crystal  symmetry  system  theory  remark  result
orthorhombic FeS<sub>2</sub>  -  ε_[001] = +0.8%, uniaxial  PET-OMat-S (machine-learned potential)  -  E(ε) − E(0) 0.653 meV atom⁻¹; applied uniaxial stress (σ > 0 for tension) 2.057 GPa
AgZn  P4/mmm  Cmmm starting structure  rSCAN  doubtful  mean Fermi speed 14.72 10⁵ m/s
Sr<sub>2</sub>TiSnO<sub>6</sub>  P4mm  biaxial ε<sub>∥</sub> = +2.25%, (001) plane  DFT (LDA)  -  cell length a 5.679 Å; lattice parameter c 3.910 Å; density ρ 5.764 g cm⁻³; mean NN distance 2.097 Å; minimum first-shell distance around Sn 1.952 Å; largest Sn–ligand distance in the first coordination shell 2.055 Å
CuAu-ordered GaInSb2  P-4m2  -  DFT-PBEsol  -  lowest q = 0 optical phonon frequency ν<sub>opt</sub> (minus sign if imaginary) 41.46 cm^-1